Calculated properties

crystal, symmetry, method, formation energy [eV per atom]
MnNi5, "Cmmm, No. 65", HSE06, -0.20
MoRu, "Pmma, No. 51", MACE-MPA-0 (machine-learned potential), 0.03